the tantalum ruthenium antimonide TaRuSb (#216) was studied in DFT-PBEsol, where its K0 equals 195 GPa.